## Nd<sub>3</sub>Si<sub>2</sub>S<sub>8</sub>I (C2/c, No. 15)
r²SCAN results
electron m* at 3° relative to [10$\bar{1}$]: 1.6 mₑ
b-axis electron effective mass: 1.7 mₑ
electron m* at 18° relative to [101]: 1.9 mₑ

## Li$_{14}$O$_{14}$Pd$_{3}$Rb$_{2}$ (Immm)
r²SCAN results
electron effective mass m$_{e}$* along the a direction: 4.6 mₑ
electron effective mass m$_{e}$* along the c direction: 12 mₑ
b-axis electron effective mass: 14 mₑ

## F$_{6}$IrTl$_{3}$ (Immm)
r²SCAN results
electron effective mass m$_{e}$* along the a direction: 0.51 mₑ
b-axis electron effective mass: 0.54 mₑ
electron effective mass m$_{e}$* along the c direction: 0.65 mₑ

## C$_{20}$H$_{26}$O$_{16}$Zn$_{2}$ (P$\bar{1}$)
r2SCAN+rVV10 results
m$_{e}$* (3° from [100]): 2.1 mₑ
electron effective mass m$_{e}$* at 4° from the (001) normal: 6.6 mₑ
conduction-band effective mass at 8° to the b direction: 16 mₑ